DFT results

With PBEsol ΔSCF on r2SCAN geometries, we obtain for N on O's site next to W on In's site in InGaZnO4 in P2/m (Ga and Zn ordered in rows, charge +2, on the In site with 6 O at 2.17 to 2.23 Å and the O site with 1 Ga at 1.94 Å and 3 In at 2.21 to 2.23 Å, atom: W with 1 N at 1.80 Å and 5 O at 1.95 to 2.35 Å, part of the defect) (remark: such values missed their lab check, which had only other elements; less sure, as charge may have moved towards the hole) a W 4f binding energy minus that of tungsten substituting for gallium in charge state +3 of -1.13 eV.

With LDA + Landauer transport, we obtain for Co at the Σ7 (0001) twist grain boundary in hcp Ru (substituting for Ru, 2.26 solute atoms per nm²) (remark: the same calculation in r2SCAN missed its lab check on pure metals' clean boundaries; what a magnetic solute adds depends strongly on the functional; the functionals differ on the solute's moment; may not be converged; its magnetic state is unsure) a spin-up resistance-area product of 1.22 fΩ m² and a RA_↓ of 1.22 fΩ m².

Calculations on solid Ti(C4H9Se)2(C5H5)2 (C4H9Se has SMILES CC(C)(C)[Se-]) (disordered molecular crystal modeled as ordered, space group C2/c, 2 formula units in the primitive cell) with r2SCAN+rVV10//rev-vdW-DF2 (remark: the same calculation in rev-vdW-DF2 missed its lab check on differences between like compounds) yield an energy of sublimation in the static-lattice approximation of 129.6 kJ mol⁻¹ and a ΔH$_{sub}$(298 K) of 127.6 kJ mol⁻¹.

Calculations on a 6-atom Ir cluster on bare α-MoO3(010) (lowest form found, unreacted with the surface) with HSE06+D3(BJ)//r2SCAN+rVV10 (remark: the same calculation in r2SCAN+rVV10 missed its lab check; the program warned about an electronic state; the flat form isn't level) yield an E$_{b}$/n relative to isolated adatoms (positive = attractive) of 0.54 eV and a cluster binding energy per atom with respect to atoms in vacuum (> 0 if bound) of 4.42 eV.

With HSE06+D3(BJ)//r2SCAN+rVV10, we obtain for a single Sb adatom on α-cristobalite SiO2(101) with 4.9 single silanols per nm² (unreacted with the surface) (remark: the same calculation in r2SCAN+rVV10 missed its lab check) an adatom binding energy E$_{b}$, free-atom reference (positive = bound) of 0.30 eV.

With HSE06 ΔSCF on r2SCAN+rVV10 geometries, we obtain for a surface O atom (bonded to 2 H and Hf; donating an H bond to O; level with the surface's top heavy atom; one of 3 alike) of (-111)-oriented monoclinic HfO$_{2}$ with a hydroxylated surface holding 2.3 terminal OH, 2.3 bridged OH and 2.3 H$_{2}$O per square nanometre (remark: its lab check passed, but had no case like this) an O 1s ionization potential (IP, relative to vacuum, aligned to one experimental line) of 537.99 eV and an O 1s binding energy shift relative to the substrate peak of 3.27 eV.

Calculations on CH$_{3}$C adlayer on the Ni/Si-terminated NiSi(111) surface (slab area 1.16 × 10⁻¹⁴ cm² per cell) with optB88-vdW//rev-vdW-DF2 (remark: not checked against measurements; the surface itself rearranges) yield an adsorbate formation energy averaged over the layer, 6.9 nm⁻², with chemical potentials set by CH$_{4}$(g) and H$_{2}$(g) of 1.81 eV, an adsorbate formation energy averaged over the layer, 8.6 nm⁻², with chemical potentials set by CH$_{4}$(g) and H$_{2}$(g) of 2.00 eV, an adsorbate formation energy averaged over the layer, 9.5 nm⁻², with chemical potentials set by CH$_{4}$(g) and H$_{2}$(g) of 2.12 eV and an adsorbate formation energy averaged over the layer, 10.4 nm⁻², with chemical potentials set by CH$_{4}$(g) and H$_{2}$(g) of 2.27 eV.

Calculations on a pair of neutral Mn and Zn atoms in vacuum (lowest-energy electronic solution found) with scalar-relativistic r2SCAN yield an E(next) − E(lowest) for the electron configurations found at R = 0.8 Å of 0.28 eV, an E(next) − E(lowest) for the electron configurations found at R = 0.9 Å of 0.07 eV, an E(next) − E(lowest) for the electron configurations found at R = 1 Å of 0.23 eV, an E(next) − E(lowest) for the electron configurations found at R = 1.1 Å of 0.37 eV, an E(next) − E(lowest) for the electron configurations found at R = 1.2 Å of 0.40 eV and an E(next) − E(lowest) for the electron configurations found at R = 1.3 Å of 0.45 eV.

Calculations on the tetragonal (P42/nmc) phase of ZrO$_{2}$ doped with Sr on 3.12% of cation sites, with 1.56% of the O sites vacant for charge compensation (Zr$_{31}$SrO$_{63}$ SQS supercell, one configuration, matched to the polar phase's (111) plane at -1% biaxial strain, own lowest-energy orientation) with r2SCAN+rVV10 yield a cell volume normalised by the number of cation sites of 33.71 Å³ and an in-plane film stress, averaged over the two in-plane directions (tensile > 0) of -1.0 GPa.

With r2SCAN+rVV10, we obtain for (0001)-oriented WZ Al$_{0.67}$Sc$_{0.33}$N between two shorted SrNbO$_{3}$(001) electrodes terminated by NbO$_{2}$ planes (8 cation planes thick, ordered alloy with zigzag chains of the rarer cation, cubic perovskite SrNbO3 strained to fit the film, abrupt single-domain model, polarity named as it started, at the interface that the polarization points toward) (remark: not checked against measurements; the film didn't stay uniform, so its phase and any polarization are only the starting ones) a height of the first electrode layer above the film's outermost cations of 2.06 Å, an out-of-plane buckling of the electrode's atomic layer adjacent to the film of 0.30 Å, an area-normalized Bader charge of the adjacent half-electrode of -3.21 e/nm², a mean Bader charge q$_{Bader}$ of the film's outermost N of -2.22 e and a greatest out-of-plane protrusion of the film's N atoms past its interfacial cation layer of -0.15 Å.

With HSE06-D3//r2SCAN+rVV10, we obtain for Br$_{2}$/H/Si$_{0.5}$Ge$_{0.5}$(100)-(2×1) with 1 ML H, i.e. one H per surface dimer atom (coverage 0.82 per nm², reacted: split into Br (on Ge) and Br (on Si), 1 Br-Br bond opened) (remark: not checked against measurements; one random arrangement of the alloy; other products may be lower) an adsorption energy with surface reaction, referenced to the gas-phase molecule (exothermic negative) of -2.84 eV.

Calculations on the reaction BuSH → SBu* + H* (by S-H scission, opening one of the surface's Si-Si bonds; BuSH = butanethiol) on Si(100) (2×1) reconstructed surface with every dimer atom capped by one H (1.18 nm² surface unit cell, gas-phase pressure of 10 Pa) with transition-state theory on r2SCAN+rVV10 (remark: this method missed its lab check on sticking probabilities) yield an Arrhenius activation energy E$_{a}$ with the adsorbed state as initial state, T = 250 °C of 1.37 eV, a log10(ν / s⁻¹) of the reaction out of the adsorbed state at 250 °C of 12.3, a log10 of the first-order rate constant for reaction of the adsorbed species, in s⁻¹, at 250 °C of -0.9, a log10 of the reverse rate constant in s⁻¹ at 250 °C of -4.9 and a log10 of the reaction probability per impingement at T = 250 °C of -15.1.

Calculations on an O atom (bonded to 2 In and 1 Zn at 1.95 to 2.14 Å) in amorphous InGaZnO_x (In/Ga/Zn molar ratio 1/1/2) (defect-free, melt-quenched sample 3) with HSE06 on r2SCAN geometries (remark: such values missed their lab check; a learned potential made the glass) yield a C_Q(¹⁷O) of 4.18 MHz.

With r²SCAN, we obtain for B on Ga's site next to Zn on Ga's site in wurtzite GaN in P63mc (charge -1, C1 symmetry, atom: the defect's B, with 4 N as neighbours) a largest principal self-force constant with all other atoms frozen of 18.6 eV/Å², a middle eigenvalue of the on-site force-constant matrix with all other atoms held fixed of 14.7 eV/Å² and a smallest eigenvalue of the on-site force-constant matrix with all other atoms held fixed of 14.0 eV/Å².

Calculations on C on O's site next to a vacancy of O in monoclinic ZrO2 in P21/c (charge -1, spin 1/2, on the O site with 4 Zr at a mean 2.21 Å and the O site with 3 Zr at a mean 2.09 Å, about C1 symmetry, nucleus: Zr with 5 O at 2.11 to 2.20 Å and 1 C at 2.12 Å, 4.15 Å from the atom with the most spin) with r2SCAN on HSE06 geometries (remark: hardly checked against measurements for such a metal; the orbital term is left out, and may be large; the isotropic part lacks core polarization; in a test radical the isotropic part was over 25% off the all-electron value) yield a ⁹¹Zr anisotropic hyperfine coupling constant b (A∥ = a + 2b) of -5.00 MHz.

With r2SCAN+rVV10, we obtain for Pca2₁ HfO$_{2}$ with 6.25% Gd on cation sites, compensated by vacancies on 1.56% of O sites (Hf$_{30}$Gd$_{2}$O$_{63}$ SQS (one configuration), (001) film, in-plane strain +2% biaxial, single domain, long axis labelled 1, polarization axis labelled 3 with its sense taken from the fluorite parent) a clamped-ion piezoelectric constant e33 of 0.53 C/m2, an e33, ionic part of -2.58 C/m2 and a C33 at fixed internal atomic coordinates of 422 GPa.

Calculations on rock salt GaN with Mg on 25% of the cation sites and Nb on 12.5% of the cation sites (stress-free, one quasi-random Ga30Mg12Nb6N48 cell) with GGA-PBEsol (remark: not checked against measurements) yield a lattice constant a of 4.287 Å.

With r2SCAN+rVV10 on rev-vdW-DF2 geometries, we obtain for an ordered monolayer of the sulfonic acid C4H10O3S (R-SO3H → RSO3* + ½ H2, R = butyl) on bare W(110) (3.54 molecules per nm², 1 per cell) (remark: not checked against measurements) a per-molecule reaction energy ΔE$_{r}$ (from the uncoated surface and gaseous reactant, ΔE$_{r}$ < 0 favorable) of -2.88 eV and a Φ$_{bare}$ of 5.02 eV.

With r²SCAN, we obtain for an aluminum-on-silicon substitution paired with a silicon-on-nitrogen antisite in β-Si$_{3}$N$_{4}$ (charge +2, on the N site with 3 Si at 1.73 Å, atom: N with 2 Si at 1.72 to 1.73 Å and 1 Al at 1.81 Å, 1.8 Å from the defect) a net Bader charge on N in the ground state of -2.28 e and a N Bader charge variation ΔQ with respect to the perfect lattice of 0.03 e.

With r2SCAN+rVV10, we obtain for a Br atom (bonded to H, and to Ir of the surface) of intact adsorbed HBr on clean (111) surface of iridium (coverage 0.98 × 10¹⁴ cm⁻²) (remark: at best metastable, as a reacted form is lower) a bromine–hydrogen bond length of 1.44 Å, an interatomic distance of the Br-Ir bond (adsorbate to substrate) of 2.65 Å and a Δz above the uppermost heavy atom of the adsorbate-free surface of 2.7 Å.

Calculations on Pca2₁ HfO$_{2}$ with 6.25% Ca on cation sites, compensated by vacancies on 3.12% of O sites (Hf$_{30}$Ca$_{2}$O$_{62}$ SQS (one configuration), (111) film, in-plane strain 0% biaxial, single domain, long axis labelled 1, polarization axis labelled 3 with its sense taken from the fluorite parent) with GGA-PBEsol (remark: not checked against measurements) yield an e33 of -1.07 C/m2, an e31 of -1.09 C/m2, an e32 of -1.34 C/m2, an e15 of -0.17 C/m2 and an e24 of 0.57 C/m2.

With PBE0-D3(BJ), we obtain for gaseous ZrCpF3 a total dipole moment of 3.15 D, an E$_{HOMO}$ of -7.89 eV, a calculated energy difference between the LUMO and the HOMO of 6.97 eV, a zero-point vibrational correction of 237.6 kJ mol⁻¹, a S°(298 K) of 388 J/(mol K) and a harmonic frequency of the mode with the highest IR intensity of 644 cm^-1.

With r2SCAN+rVV10, we obtain for zincblende ZnO with 8.33% Cd cation substitution (fully relaxed Zn$_{44}$Cd$_{4}$O$_{48}$ supercell, one special quasi-random structure) (remark: not checked against measurements) a lattice constant a of 4.579 Å.

Calculations on the first TS of the aqueous SiH(OH)$_{2}$-GeH$_{3}$ + HF reaction (Si-Ge bond breaking, cluster model of SiGe) (3 further explicit waters, etchant at 1 mol/L, associative path; at this point: Si-F forms and 2 H transfers) with ωB97M-V/SMD//B3LYP-D4 yield a Si-Ge WBO (bond to leaving group) of 0.88, an intrinsic atomic orbital (IAO) charge on the Si center of 1.31 e, an IAO charge q(Ge) of the leaving atom of 0.09 e and a Wiberg bond order of the Si–F bond being formed of 0.34.